Formula; Space group; Theory; Mean Bader basin volume (Fe) [Å³]; Mean Bader basin volume (Ni) [Å³]
Fe₃Ni₇; C2/m, monoclinic; r²SCAN; 10.3; 11.2